Ga₆Hf₃Mn₂ (space group No. 59) by DFT-r2SCAN → shear modulus 74 GPa, Young's modulus 182 GPa
Cu₈O₂₄PdSr₁₅ (space group No. 5) by DFT-HSE06 → calculated band gap 2.2 eV
PdSiZr₄ (space group No. 124), (211)-oriented surface by DFT-r2SCAN → surface energy 1.8 J/m²
CaO₁₁Ta₄ (space group No. 182), iron in an interstitial position (Feᵢ) by the study of a defect (r2SCAN, against HSE06's band edges) → defect's formation energy in mid-gap, under the growth that favours it 0.09 eV, interstitial's formation energy in mid-gap, from its element 0.09 eV
NaRhSe2 (space group R-3m) by r2SCAN+rVV10 → density 5.88 g/cm³, energy above competing phases 19 meV/atom, cohesive energy 3.92 eV/atom
Cs8Cd7FeIn8F48 (space group Cm) by DFT-r2SCAN (remark: the magnetic order is undecided) → net magnetic moment 0.1 μB per atom
TlBC4N4 (space group I41/a) by G0W0 from r2SCAN, before the exciton → calculated band gap by G0W0, before the exciton 8.04 eV
In₂S₃ (space group No. 141) by DFT-HSE06 → calculated band gap 1.9 eV [measured: band gap = 2.0 eV (β)]
Co7Al3 (space group C2/m), (101) surface by DFT-r2SCAN → surface energy 2.2 J/m²
Hf₃N₄Sc (space group No. 65), neutral nitrogen monovacancy (V_N) by DFT-r2SCAN → change of the net moment by a vacancy 0.00 μB
LuScO2 (space group R-3m) by DFT-r2SCAN → volume 16 Å³ per atom
CuHgInTe3 (space group Cm), (100) surface by r2SCAN+rVV10 → surface energy 0.4 J/m²
HfNa₂O₃ (space group No. 12) by DFT-r2SCAN → density 6.17 g/cm³, energy above competing phases -100 meV/atom, cohesive energy 5.69 eV/atom
GaPZr₄ (space group No. 124) by r2SCAN+rVV10 → volume 19 Å³ per atom
CuErPbSe₃ (space group No. 62) by a search for surface states (r2SCAN) (remark: 4f levels left out) → calculated reach of empty surface states into the gap 0.33 eV, calculated reach of filled surface states into the gap 0.20 eV, calculated part of the gap that surface states fill 0.52 eV
GePd₂Tb (space group No. 62) by DFT-r2SCAN → shear modulus 45 GPa, Young's modulus 121 GPa